Computed values

1. diamond cubic Si [Fd-3m], B on Si's site next to interstitial C, net spin 0 μB at charge +1 and 1 μB at charge 0: r2SCAN (remark: one charge would lose its carrier to a band; this method missed its lab check) charge-state transition level (0/+) referenced to the VBM -0.18 eV, charge-state transition level (0/+) under the CBM 0.96 eV
2. the reaction MoF2* + H* → MoF* + HF* on Mo(321): harmonic transition-state theory on optB88-vdW//rev-vdW-DF2 (remark: the same calculation in rev-vdW-DF2 missed its lab check on barriers) log10 of the forward rate constant in site⁻¹ s⁻¹ at 200 °C and unit coverages -7.2, log10 of the forward rate constant in site⁻¹ s⁻¹ at 300 °C and unit coverages -3.5, log10 of the forward rate constant in site⁻¹ s⁻¹ at 400 °C and unit coverages -0.9, log10(k_rev/s⁻¹) at 300 °C, per site at unit coverages 9.1
3. bare rutile GeO2(110), etch step CH3F(g) → CH3 (on 1 O) + F (on 1 Ge) (CH3F breaking its C-F bond), 1.07 nm² cell: RPBE//r2SCAN+rVV10 (remark: not checked against measurements; sensitive to the slab's thickness) activation energy Ea with respect to the adsorbed reactant state 1.52 eV, transition-state energy relative to the separated reactants 1.53 eV, backward activation energy Ea,b 2.48 eV
4. Cu [Fm-3m], Br–vacancy complex, Br coordinated by 12 Cu, vacancy formation energy included, Br from HBr releasing H2: r2SCAN+rVV10 on rescaled r2SCAN geometries (remark: not checked against measurements) solution energy E_sol excluding zero-point energy 2.65 eV, energy of dissolution (r2SCAN ZPVE included) 2.64 eV
5. single Sb adatom at an A step (with a square microfacet) of Ag(111): r2SCAN+rVV10 distance to the closest Ag atom at the foot of the step 2.80 Å, Bader atomic charge at the step foot -0.02 e, size of the Hirshfeld local spin moment at the step foot 0.00 Bohr magnetons
6. polar orthorhombic (Pca21) HfO2 with Nd on 6.25% of the cation sites and compensating vacancies on 1.56% of the O sites, (111) film biaxially strained by 0%, one Hf30Nd2O63 SQS, P reversal in 32 f.u., lowest path found, path unconstrained: PBEsol (remark: not checked against measurements) activation barrier for ferroelectric switching 47.9 meV per formula unit
7. dissociation of adsorbed HCl into adsorbed Cl and H on the Si-terminated CoSi2(111) surface precovered with 5.4 N per nm², 1.12 nm² surface supercell: optB88-vdW//rev-vdW-DF2 (remark: the same calculation in rev-vdW-DF2 missed its lab check on clean surfaces' barriers; the surface itself rearranges; the layer rearranges into a lower form than its reference; counts from the reactant's rearranged layer; may include a further rebuilding of the surface; the layer is metastable) reverse barrier referenced to the products adsorbed separately 1.25 eV
8. gaseous SnEtCl, name: chloro(ethyl)tin: binary-encounter-Bethe (BEB) theory on G0W0 levels//ωB97X-D3(BJ) (remark: not checked against measurements) Maxwell-averaged electron ionisation rate coefficient ⟨σv⟩ at Te = 2 eV 6e-16 m³/s, Maxwell-averaged electron ionisation rate coefficient ⟨σv⟩ at Te = 3 eV 4.2e-15 m³/s, Maxwell-averaged electron ionisation rate coefficient ⟨σv⟩ at Te = 5 eV 2.5e-14 m³/s, Maxwell-averaged electron ionisation rate coefficient ⟨σv⟩ at Te = 10 eV 1.1e-13 m³/s
9. amorphous In-Ga-Zn oxide (In:Ga:Zn = 2:3:1), O atom (bonded to 2 In, 1 Ga and 1 Zn; 3.56 Å from the defect) at interstitial H (charge +1; as a hydroxyl; nearest metals Ga at 2.4 Å, Ga at 2.5 Å, Ga at 2.6 Å, In at 2.8 Å and Zn at 2.8 Å): HSE06 on r2SCAN geometries (remark: such values missed their lab check; a learned potential made the glass) ¹⁷O quadrupolar coupling constant C_Q -2.26 MHz
10. monoclinic ZrO2, molybdenum dopant on a zirconium site (Mo_Zr), defect charge -1, electron spin 3/2, point symmetry ~C1: r2SCAN on HSE06 geometries total spin population on the Mo atoms 2.38 electrons, total spin population on the O atoms 0.50 electrons, total spin population on the Zr atoms 0.11 electrons
11. (111) face of germanium capped with hydrogen atoms, reaction CH3(g) + H* → CH4(g) (abstraction by a radical) at a surface Ge atom, surface cell area 1.25 nm²: RPBE//r2SCAN+rVV10 (remark: not checked against measurements; its electronic state is in doubt) reaction energy to the adsorbed product state, referenced to the separated reactants, before desorption -1.65 eV, energy needed to release the adsorbed product into the gas phase -0.06 eV
12. AlN(0001), with three F for every four top Al atoms, surface Al atom (bonded to 3 N, and to C of the adsorbate; 1.6 Å below the adsorbate-free surface's top heavy atom) beside reacted GaMe3 (split into C2H6Ga (on Al and F) and CH3 (on Al)), coverage 1.00 per nm²: PBEsol ΔSCF on r2SCAN+rVV10 geometries (remark: its lab check passed, but had no case like this; the slab has an unscreened polarization field; the slab's own field lowers the top's lines by roughly 0.55 eV against the substrate's; its calibration, in a metal, may not carry over; other products may be lower) Al 2p3/2 binding energy (referenced to the vacuum level of the adsorbate-free surface, calibrated to one measured line) 79.01 eV
13. HfO2 [Pca2_1], pair made of a fluorine dopant on an oxygen site and a hydrogen interstitial (F_O–H_i), charge -1, spin 1/2, on the O site with 3 Hf at a mean 2.10 Å, about C1 symmetry, nucleus: F with 1 H at 2.09 Å and 4 Hf at 2.09 to 2.67 Å, part of the defect, 2.54 Å from the atom with the most spin: DD-PBE0 on HSE06 geometries (remark: this charge is never the stable one; the electron may be partly the host's own) ¹⁹F isotropic hfc constant 62.1 MHz, axial component b of the fluorine-19 hyperfine interaction (A∥ = a_iso + 2b) 21.6 MHz, net unpaired spin inside the atomic Voronoi polyhedron 0.038 electrons
14. transition state of the gas-phase ligand exchange Rh(EtCp)(cod) + AlH3 → RhH(cod) + AlH2(EtCp), singlet path, step 1 of 2; cod: 1,5-cyclooctadiene: ωB97X-D3(BJ) Al–C distance (bond formed in the reaction) 2.30 Å, Mayer bond order for the aluminum–carbon bond established in the course of the reaction 0.47
15. GaAs, pair made of a tin dopant on a gallium site and a gallium vacancy (Sn_Ga–V_Ga), charge -1, spin 1/2, about C1 symmetry, nucleus: As with 3 Ga at 2.42 to 2.45 Å, 3.66 Å from the atom with the most spin: HSE06 (remark: probably depends on the cell's size; sensitive to the k-mesh; the isotropic part lacks core polarization; in a test radical the isotropic part was over 25% off the all-electron value) principal HFCC A(⁷⁵As), smallest in magnitude 69.7 MHz, intermediate-magnitude principal value of the ⁷⁵As hyperfine tensor 71.1 MHz, ⁷⁵As hyperfine principal component Azz (largest in magnitude) 113 MHz
16. gas-phase formation of W(SiHCl2)Cl4 and HCl from WCl5 and SiH2Cl2 by silylation: ωB97X-D3(BJ) (remark: an atom bridges the metal and another atom in the product) length of the newly formed W–Si bond in the first product 2.49 Å, Mayer bond order of the new W-Si bond in the first product 0.86, Hirshfeld charge of W in the first product 0.36 e
17. the aqueous cleavage of the Si-C bond of Si(OH)2F-CH2SiH3 (a cluster model of SiC or SiCO) by OH⁻ with N(CH3)4⁺, 3 further explicit waters, etchant at 1 mol/L, its parts already together, associative path: LC-ωPBE-D3(BJ)/SMD//B3LYP-D4 (remark: this method missed its lab check) G(reactant complex) − G(separated reactants) at 25 °C -25.5 kJ/mol, activation free energy from the separated reactants to the first transition state (Si–O bond formation) at 25 °C 34.1 kJ/mol, Gibbs free energy of the intermediate (adduct) relative to the separated reactants at 25 °C 0.4 kJ/mol, G_rel(TS2) at 25 °C (Si–C bond rupture and H transfer, separated reactants = 0) 102.8 kJ/mol, relative Gibbs energy of the post-reaction complex (25 °C, separated reactants as zero) -92.2 kJ/mol
18. elementary step SiH3CH3* → CH3* + SiH3* over the Si termination of TaSi2(10-12) in the presence of preadsorbed fluorine (15.7 atoms/nm²), 1.53 nm² surface supercell: rev-vdW-DF2 (remark: this method missed its lab check on clean surfaces' barriers; the surface itself rearranges; the layer rearranges into a lower form than its reference; the layer has a lower arrangement that the search missed; the barrier may be too high, as the path starts above the reactants' lowest state; counts from the reactant's rearranged layer; the top may be too high, as its layer is in a higher form than the reactant's; the search may have missed a lower arrangement of the layer; may include a further rebuilding of the surface) Ea from the adsorbed reactant 1.63 eV
19. amorphous multicomponent oxide with In, Ga and Zn cations in a mole ratio of 1:1:2, O atom (bonded to 2 In and 2 Zn; 3.06 Å from the defect) at interstitial H (charge -1; as H on metal; nearest metals Zn at 1.7 Å, Zn at 1.8 Å, Zn at 2.8 Å, Zn at 3.0 Å and In at 3.0 Å): r2SCAN (remark: such values missed their lab check; a learned potential made the glass; usually not the lowest form at this charge) ¹⁷O quadrupolar coupling constant C_Q -2.24 MHz, EFG asymmetry parameter η 0.87
20. amorphous In-Ga mixed oxide with a molar In-to-Ga ratio of 1:5, O atom (bonded to 2 In and 1 Ga; 3.02 Å from the defect) at an O vacancy holding one H (charge +1; as H on metal; the missing O was bonded to 3 Ga; nearest metals Ga at 1.7 Å, Ga at 2.1 Å, Ga at 2.2 Å, Ga at 3.4 Å and Ga at 3.6 Å): r2SCAN (remark: such values missed their lab check; a learned potential made the glass; the structure isn't a minimum in HSE06; the sign means little, as η is near 1) ¹⁷O quadrupolar coupling constant C_Q 4.69 MHz, EFG asymmetry parameter η 0.94
21. zinc-blende GaP [F-43m], Mg on Ga's site next to interstitial H, charge -1, spin 1/2, about Cs symmetry, nucleus: Mg with 1 H at 2.13 Å and 4 P at 2.44 to 2.49 Å, part of the defect, 3.92 Å from the atom with the most spin: HSE06 (remark: this charge is never the stable one; the isotropic part lacks core polarization) ²⁵Mg HFC principal component Aii (smallest in magnitude) -6.43 MHz, intermediate-magnitude principal value of the ²⁵Mg hyperfine tensor -6.43 MHz, principal value of A(²⁵Mg) with the greatest magnitude -7.94 MHz
22. H/RuAl(110) (single adatom, bare surface): rev-vdW-DF2 (remark: not checked against measurements) energy of adsorption from the free atom (negative for stable adsorption) -3.074 eV
23. SiI2N(CH3)2* → N(CH3)2* + SiI2* on the Si-terminated ZrSi2(021) surface (c < a < b): rev-vdW-DF2 (remark: not checked against measurements) ΔE of reaction with adsorbates at infinite separation -0.55 eV
24. hydroxylated bixbyite In2O3(111) surface with 3.4 bridging OH groups per nm², F atom (in C2F3O2; bonded to C; one of 3 alike) of the adsorbed product of the step OH* + CF3COOH → O2CCF3* + H2O, 0.56 nm⁻² coverage: PBEsol ΔSCF on r2SCAN+rVV10 geometries (remark: not checked against measurements; the product may have lower forms) F 1s XPS chemical shift referenced to the F atom bonded to C in the free CF3COOH molecule -1.69 eV
25. amorphous multicomponent oxide with In, Ga and Zn cations in a mole ratio of 4:1:1, In atom (bonded to 5 O; to 6 O without the defect; 2.52 Å from the defect) at an O vacancy holding one H (charge +1; as H on metal; the missing O was bonded to 2 In, 1 Ga and 1 Zn; nearest metals Ga at 1.6 Å, Zn at 2.1 Å, In at 2.4 Å, In at 2.5 Å and Ga at 3.2 Å): HSE06 on r2SCAN geometries (remark: such values missed their lab check, which had only other elements; a learned potential made the glass) ¹¹⁵In C_Q -142 MHz
26. zinc-blende ZnS [F-43m], carbon dopant on a sulfur site (C_S), each chemical potential set to the energy per atom of the pure element: r2SCAN with HSE06 band edges (remark: not checked against measurements) defect formation energy E^f for a mid-gap Fermi level 5.74 eV, energetically most favorable charge state, Fermi level halfway between VBM and CBM -1 e
27. IrAl [Pm-3m], rhodium diffusing by the vacancy mechanism, occupying the Ir lattice site, associated with a missing Ir atom: RPBE on r2SCAN geometries (remark: not checked against measurements) solute–vacancy binding energy (positive = attractive) 0.00 eV
28. GaN, cobalt dopant on a gallium site (Co_Ga), q = +2: r2SCAN on-site force constant of Co along the softest direction 23.9 eV/Å², middle eigenvalue of the on-site force-constant matrix of Co 24.4 eV/Å², largest eigenvalue of the on-site force-constant matrix of Co 24.4 eV/Å²
29. diamond (C), pair made of a substitutional beryllium impurity and a native carbon interstitial (Be_C–C_i), defect charge -1, electron spin 1/2, point symmetry ~C1: HSE06 (remark: this charge is never the stable one) total spin population on the Be atoms 0.01 electrons, total spin population on the C atoms 0.99 electrons
30. Ru(0001)-(2×2) with 0.25 ML of O in hcp sites, surface Ru atom (bonded to 9 Ru, and to C of the adsorbate; 1.2 Å below the adsorbate-free surface's top heavy atom) beside the adsorbed product of the step InMe3 → InMe2* + Me*, 0.99 nm⁻² coverage: r2SCAN+rVV10 (remark: the product may have lower forms) shortest Ru–Ru bond length 2.59 Å, longest Ru–Ru bond 2.72 Å, length of the Ru-C bond to the adsorbed species 2.15 Å
31. rhombohedral perovskite LaAlO3, cobalt interstitial (Co_i): r2SCAN QTAIM charge of the Co atom with the defect in the +3 charge state 1.23 e, QTAIM charge of the Co atom with the defect in the +2 charge state 1.02 e, QTAIM charge of the Co atom with the defect in the +1 charge state 0.72 e, QTAIM charge of the Co atom with the defect in the 0 charge state 0.46 e
32. Hf–O bond cleavage in Hf(OH)3-OHf(OH)3 (a cluster model of HfO2) by HF together with H3O⁺ in aqueous solution, etchant conc. 1 M, its parts pre-associated, 3 added explicit waters, alternate to the lowest path located, metal takes up the entering group first: ωB97M-V/C-PCM//B3LYP-D4 (remark: this method missed its lab check; the metal has fewer neighbors than in many solids, so may react far more easily than its film; the metal may hold too few waters; ωB97M-V's barriers on metals are below measured ones; forms with a further bridge, which can be much lower, were left out) Gibbs energy of activation at 25 °C taken as the largest increase from the reactants or any preceding minimum 49.6 kJ/mol